Computed values

formula	space group	case	method	remark	surface energy [J/m2]
V₅RhPt₄	P4/mmm, no. 123	(110) surface plane, 7.6 Å thick film	r2SCAN	-	2.87
YAu3Ga2	C2/m	(100) surface, 15.2 Å film	HSE06	doubtful: it includes the strain energy of another functional's geometry	1.07
Y₄Ag₂ZnAl	R-3m, no. 166	(10-10) surface plane, 4.4 Å thick film	rev-vdW-DF2	doubtful: it includes the strain energy of another functional's geometry	1.28
Ti5Ru	P4/mmm	(110) surface, 4.3 Å film	PBEsol	-	1.93
CdSn₄Te₅	I4, no. 79	(110) surface plane, 13.9 Å thick film	r2SCAN+SOC	doubtful: it includes the strain energy of another functional's geometry	0.23
KMnCl3	P21/m	(001) surface, 8.0 Å film	HSE06	not the ground state	0.06
La₂Sb	Pnma, no. 62	(001) surface plane, 5.2 Å thick film	PBEsol	-	0.89
MgYRh	P-62m, no. 189	(10-10) surface plane, 6.3 Å thick film	r2SCAN+SOC	doubtful: it includes the strain energy of another functional's geometry	1.27
CrCo	Pmma	(001) surface, 12.9 Å film	r2SCAN-L	doubtful: it includes the strain energy of another functional's geometry	3.06
PuIn	P4/mmm, no. 123	(110) surface plane, 8.8 Å thick film	LDA	-	1.21
ordered CdS₀.₂Se₀.₈	Immm, no. 71	(100) surface plane, 5.9 Å thick film	LDA	doubtful: it includes the strain energy of another functional's geometry	0.82
Cu₄MnTe₄	I-42m, no. 121	(001) surface plane, 11.8 Å thick film	HSE06	doubtful: it includes the strain energy of another functional's geometry	0.39